Within DFT (PBEsol), Pt_6/TaC(100) (clean surface) (lowest form found, unreacted with the surface) (remark: the same calculation in r2SCAN+rVV10 missed its lab check; the program warned about an electronic state) is found to have an energy released per atom on forming the adsorbed cluster from free gas-phase atoms (positive if exothermic) of 6.01 eV.